Compound; Symmetry; Theory; Result
Y₂PtGe₃; Fmmm, orthorhombic; DFT (r2SCAN); "closest Pt–Ge contact distance 2.40 Å; closest Y–Pt contact distance 3.16 Å; closest Y–Ge contact distance 3.17 Å"
RbK₂NpS₄; P2/m, monoclinic; r2SCAN+rVV10; magnetic moment per atom 0.00 μB per atom
Y₄NiAu₃; Pmm2, orthorhombic; DFT (r2SCAN); E_form -0.80 eV per atom
SrZnOS (strontium zinc oxysulfide); Pnma, orthorhombic; DFT (r2SCAN); "principal component of the electric field gradient at the strontium site 7.09 ×10²¹ V/m²; EFG asymmetry parameter η at the Sr site 0.61; magnitude of e²qQ/h at the Sr site 52.3 MHz; highest nuclear quadrupole resonance frequency of strontium 8.44 MHz; principal component of the electric field gradient at the zinc site -5.91 ×10²¹ V/m²; EFG asymmetry parameter η at the Zn site 0.37"
CaCuSn₃; Cmmm, orthorhombic; DFT (r2SCAN); "interband part of Im ε(ω) at a photon energy of 0.5 eV 81; interband part of Im ε(ω) at a photon energy of 0.75 eV 40; interband part of Im ε(ω) at a photon energy of 1 eV 30; interband part of Im ε(ω) at a photon energy of 1.25 eV 22; interband part of Im ε(ω) at a photon energy of 1.5 eV 23; interband part of Im ε(ω) at a photon energy of 2 eV 23"
Ag₆ZnSn; Amm2, orthorhombic; DFT (r2SCAN); "closest Ag–Zn contact distance 2.77 Å; nearest-neighbour Ag–Ag distance 2.85 Å; closest Ag–Sn contact distance 2.86 Å"
Mg₂NF; R-3m, rhombohedral; hybrid DFT (HSE06); calculated band gap Eg 2.04 eV
CuMoTeO₆; P2₁2₁2, orthorhombic; r2SCAN+rVV10; magnetic moment on the copper atom 0.70 μ_B
YAu₂Te₃; C2/m, monoclinic; r2SCAN+rVV10; electronic density of states at the Fermi level N(EF) 0.40 per eV per atom
LiCrUSe4; Imma; DFT (r2SCAN); "Cr-site μ_spin magnitude (incl. SOC) 3.00 μ_B; U-site μ_spin magnitude (incl. SOC) 1.91 μ_B; net spin magnetic moment including spin–orbit interaction 4.92 μB per formula unit"
Fe2Zn3; I4/mmm; DFT (r2SCAN); "free-carrier plasma energy without interband screening 6.46 eV; position of the lowest plasmon resonance 14.85 eV; plasmonic quality factor −ε1/ε2 at 633 nm 0.43; solar absorptance αs (opaque) 34 %; visible light transmittance of a 10 nm film 30 %; width of the hyperbolic frequency range 0.00 eV"
Sc3RuB7; Cmcm; DFT (r2SCAN); "interband part of Im ε(ω) at a photon energy of 0.5 eV 18; interband part of Im ε(ω) at a photon energy of 0.75 eV 29; interband part of Im ε(ω) at a photon energy of 1 eV 27; interband part of Im ε(ω) at a photon energy of 1.25 eV 21; interband part of Im ε(ω) at a photon energy of 1.5 eV 19; interband part of Im ε(ω) at a photon energy of 2 eV 15"